crystal & system & functional & result \\
\hline
rock-salt MgO & Pt on the Mg site (PtMg), M$_{tot}$ = 0 μ_B at q = +2, M$_{tot}$ = 1 μ_B at q = +1 & DD-r2SCAN & offset ΔQ of the potential energy curve minima for charge states +2 and +1 1.69 amu^½ Å; max. atomic displacement, +2/+1 0.24 Å \\
solid Fe(C5H7O3)3 (C5H7O3 has SMILES COC(=O)C=C(C)[O-]) & molecular crystal, sp. gr. P$\bar{1}$, Z(primitive) = 2, assumed isotypic with the Al analogue & rev-vdW-DF2 & mean Fe–O bond distance 2.019 Å; closest approach of oxygen and hydrogen atoms in different molecules 2.42 Å; closest approach of carbon and hydrogen atoms in different molecules 2.86 Å; shortest intermolecular d(C···C) 3.43 Å; closest approach of iron and carbon atoms in different molecules 4.26 Å \\